## CaNb2O6 (space group P-3)
r2SCAN results
computed smallest direct band-gap energy Eg,dir: 4.31 eV

## BiAcTe (space group #62)
r2SCAN results
D_calc: 8.65 g/cc
energy above the convex hull of competing phases: 43 meV per atom
crystal binding energy relative to isolated atoms: 4.09 eV atom⁻¹

## PdP4S5 (space group #61)
r2SCAN+rVV10 results
E_form: -0.3 eV atom⁻¹

## YSeCl (space group #59)
HSE06 results
computed smallest direct band-gap energy Eg,dir: 3.28 eV

## NiLaGeH (space group #129)
r2SCAN results
electron-phonon resistivity at 300 K: 46 μΩ-cm

## AuRb2Cl (space group #123)
the Bethe-Salpeter equation (on r2SCAN's bands) results
BSE binding energy of the lowest singlet exciton: 0.368 eV
E(first bright exciton) − E(S1): 0.000 meV
total oscillator strength per unit volume of the lowest-energy bright exciton: 1.45 per nm³
oscillator strength of the first bright exciton along its strongest polarization direction: 4.3 per nm³

## BiTlO2 (space group #3)
HSE06 results
computed smallest direct band-gap energy Eg,dir: 1.62 eV
D_calc: 8.08 g/cc
energy above the convex hull of competing phases: 35 meV per atom

## KPo2 (space group #227)
r2SCAN results
E_form: -0.5 eV atom⁻¹

## CuLa2RbTe2S2 (space group #63)
r2SCAN results
magnetic moment: 0.0 μB/atom

## AlAuZr (space group #216)
PET-OMAD results
(∂P/∂T)_V at room temperature (MLIP): 2.61 MPa/K

## Ba4Te5I2 (space group I4/mmm)
the learned potential PET-MAD, at its own relaxed structure and not DFT's results
equilibrium volume predicted by a machine-learned interatomic potential: 38.92 Å^3/atom
E_f (MLIP energies, MLIP-relaxed geometries): -1.672 eV atom⁻¹
ΔE_MLIP vs. competing phases (all phases MLIP-relaxed): 98 meV per atom

## CaGeTe2 (space group #166)
r2SCAN results
static dielectric constant: 95

## NaZrHO2 (space group P4mm)
r2SCAN+rVV10 results
magnetic moment: 0.0 μB/atom

## NbTaBaO6 (space group #10)
r2SCAN results
cell volume per atom: 14 Å^3/atom

## PbAs (space group Fm-3m)
PBEsol results
E_form: 0.1 eV atom⁻¹

## Al2CuHo (space group #166)
r2SCAN results
electron-phonon resistivity at 300 K: 37 μΩ-cm